First-principles data

## CH3-functionalized a-SiO2 with 4.1 Si-CH3 sites per nm², C atom (in a molecule with no bond to the surface; bonded to N and 2 C) of intact adsorbed aniline, surface concentration Γ = 0.69 nm⁻²
r²SCAN ΔSCF on r²SCAN+rVV10 geometries results
remark: its lab check passed, but had no case like this; one small patch, and a learned potential made the glass
BE(C 1s) relative to E_vac of the surface prior to adsorption (single-line experimental calibration): 290.10 eV